First-principles data

r2SCAN+rVV10 gives TlLuTe2 [R-3m] a maximum Brillouin figure of merit n⁷p²/(ρv) of 3825.1 10⁻⁹ m² s/kg, a dn_avg/dP of 44.49 10⁻³ per GPa, a highest photoelastic stress coefficient of 52.9 per TPa and a highest AO figure of merit for longitudinal acoustic waves of 155.33 10⁻¹⁵ s³/kg.